Computed values

O5SiZn3 (space group R3m, no. 160) by HSE06 => energy above competing phases 70 meV/atom
Na2SrSbH (space group I4/mcm) by r²SCAN+rVV10 => energy above competing phases 19 meV/atom
Li2O4SiTl2 (space group C2, no. 5) by r2SCAN => energy above competing phases 92 meV/atom
As3Ge2Li (space group Cc, no. 9) by r²SCAN+D4 => energy above competing phases 34 meV/atom